Computed values

The reaction Ru(dmbd)(CO)3 → RuC9H10O3* (in which the surface's O-H bond parts; Ru(dmbd)(CO)3 = tricarbonyl(2,3-dimethylbutadiene)ruthenium) on hydroxylated hexagonal La2O3(0001), with 10.0 OH per nm² (1.20 nm² cell, gas at 10 Pa) was studied in transition-state theory on optB88-vdW//r2SCAN+rVV10 (remark: r2SCAN+rVV10 missed its lab check on sticking probabilities; the product can fall back, so it assumes a further step that takes 1 s; the slab has a lower form; the surface has many forms, and lower ones may exist), where its base-10 logarithm of the per-site net rate in s⁻¹ at 150 °C, assuming no competing reactions equals -2.8, its base-10 logarithm of the per-site net rate in s⁻¹ at 250 °C, assuming no competing reactions equals -5.5, its base-10 logarithm of the per-site net rate in s⁻¹ at 350 °C, assuming no competing reactions equals -7.3 and its base-10 logarithm of the per-site net rate in s⁻¹ at 450 °C, assuming no competing reactions equals -8.5.

Within transition-state theory on r2SCAN+rVV10, the reaction [C5H8N]* + Hf(NMe2)4 → NMe2* + [C5H8N]Hf(NMe2)3* (Hf(NMe2)4 = tetrakis(dimethylamido)hafnium) at a full inhibitor layer of pentanenitrile (bound by BuCN → C5H8N* + ½ H2; 2.5 per nm²) on bare ruthenium(0001) (1.57 nm² slab cell, gas phase at 10 Pa) (remark: not checked against measurements; a structure isn't fully relaxed; from a constrained structure, not a true saddle; the final products' energy is unknown; with estimated vibrations) is found to have a base-10 logarithm of the per-site net rate in s⁻¹ at 150 °C, assuming no competing reactions of -19.8, a base-10 logarithm of the per-site net rate in s⁻¹ at 250 °C, assuming no competing reactions of -17.3 and a base-10 logarithm of the per-site net rate in s⁻¹ at 350 °C, assuming no competing reactions of -15.6.

Si3H8 adsorbed on (2×1)-reconstructed Si₀.₅Ge₀.₅(100) with each dimer atom capped by one H (slab cell with a surface area of 1.22 nm²) was studied in r2SCAN+rVV10 (remark: one random arrangement of the alloy), where its difference in cell dipole moment, after minus before adsorption (positive if its positive end points outward) equals -0.03 e Å, its ZPVE contribution to the adsorption energy equals 0.03 eV and its adsorption entropy ΔS_ads at 250 °C and 1 bar, harmonic approximation equals -168 J/(mol K).

Within optB88-vdW//r2SCAN+rVV10, the reaction HfCl4 → HfCl3* + Cl* at a full inhibitor layer of butanethiol (bound by BuSH → C4H9S* + H*; 3.6 per nm²) on bare CoSi₂(111) slab with a Si-Co-Si top trilayer (slab cell with a surface area of 1.10 nm²) (remark: not checked against measurements) is found to have a final-state energy with products adsorbed, relative to reactants at infinite separation of -0.07 eV.

Within transition-state theory on optB88-vdW//r2SCAN+rVV10, MoO2Cl2 adsorbed on a full inhibitor layer of butanethiol (bound by BuSH → C4H9S* + ½ H2; 5.6 per nm²) on clean (100)-oriented TiN surface (1.78 nm² slab cell, gas phase at 10 Pa) (remark: not checked against measurements; the reference layer relaxed to a lower form; with estimated vibrations) is found to have a log10 of the equilibrium fractional coverage by the intact molecule at 400 °C, ignoring reactions of -10.0.

Within transition-state theory on rev-vdW-DF2//r2SCAN+rVV10, the reaction MoF6 → MoF4* + F* + F* at a full inhibitor layer of 3-hexyne (bound by hexyne → C6H9* + ½ H2; 3.3 per nm²) on bare molybdenum(110) (1.54 nm² slab cell, gas phase at 10 Pa) (remark: not checked against measurements; from a constrained structure, not a true saddle; the adsorbed precursor is ionized, so this holds only at about one per cell; the inhibitors move aside, over an unknown barrier; the top is only an upper limit; the top may be a constrained point on the way into the layer; with estimated vibrations) is found to have a log10 of the first-order rate constant for reaction of the adsorbed species, in s⁻¹, at 400 °C of 1.3.

Within transition-state theory on rev-vdW-DF2//r2SCAN+rVV10, the reaction O-H* + Hf(NMe2)4 → O-Hf(NMe2)3* + HNMe2 (Hf(NMe2)4 = tetrakis(dimethylamido)hafnium) at a full inhibitor layer of (dimethylamino)dimethyl(3,3,3-trifluoropropyl)silane (bound by SiMe2(C2H4CF3)(NMe2) + H* → SiC5H10F3* + C2H7N; 1.7 per nm²) on a-HfO₂ with a surface OH coverage of 6.7 per nm² (1.19 nm² slab cell, gas phase at 10 Pa) (remark: not checked against measurements; a surface atom is drawn up, over an unknown barrier; from a constrained structure, not a true saddle; one patch of a glass that a learned potential made; the top may be a constrained point on the way into the layer; with estimated vibrations) is found to have a base-10 logarithm of the per-site net rate in s⁻¹ at 150 °C, assuming no competing reactions of -10.9, a base-10 logarithm of the per-site net rate in s⁻¹ at 250 °C, assuming no competing reactions of -9.9 and a base-10 logarithm of the per-site net rate in s⁻¹ at 350 °C, assuming no competing reactions of -9.3.

The reaction Ru(dmbd)(CO)2* + H2 → RuH(CO)2(dmbd·H)* on amorphous MoO3 with 4.1 OH per nm² (a model of molybdenum's native oxide), carrying the product of Ru(dmbd)(CO)3 → Ru(dmbd)(CO)2* + CO (slab cell with a surface area of 1.46 nm²) was studied in rev-vdW-DF2//r2SCAN+rVV10 (remark: not checked against measurements; one patch of a glass that a learned potential made; the precursor's own reaction is doubtful), where its final-state energy with products adsorbed, relative to reactants at infinite separation equals -0.33 eV.